DFT results

Calculations on Re on Al's site in wurtzite AlN in P63mc (charge 0, atom: Al with 4 N at 1.89 to 1.95 Å, 4.5 Å from the defect) with PBEsol ΔSCF on r2SCAN geometries (remark: such values missed their lab check, which had only other elements) yield an Al 2p binding energy shift with respect to the pristine bulk of 0.26 eV.
Calculations on an interstitial hydrogen atom neighboring a vacancy on the aluminum sublattice (H$_\text{i}$–V$_\text{Al}$) in sapphire (alumina) (charge -2, atom: Al with 6 O at 1.84 to 1.98 Å, 2.5 Å from the defect) with PBEsol ΔSCF on r2SCAN geometries (remark: such values missed their lab check, which had only other elements) yield an Al 2p binding energy shift with respect to the pristine bulk of -1.37 eV.
With r2SCAN ΔSCF on HSE06 geometries, we obtain for an Al atom (bonded to 3 O at 1.69 to 1.72 Å; 2.1 Å from the defect's centre; 4.6 Å into the amorphous Al2O3 from the interface at the Ga face (0001) of Al0.25Ga0.75N) at an O vacancy (charge +2; 4.8 Å into the amorphous Al2O3 from the interface at the Ga face (0001) of Al0.25Ga0.75N) in a stack of Al$_2$O$_3$-on-Al$_{0.25}$Ga$_{0.75}$N heterostructure with (0001) substrate orientation (remark: atoms' shifts narrowly missed their lab check; one small model of the interface; the glass has partly ordered; includes a wider rearrangement of the stack; the frozen core made Al's shifts 12% off in test molecules) an Al 2p BE shift vs. the same atom without the defect of 1.77 eV.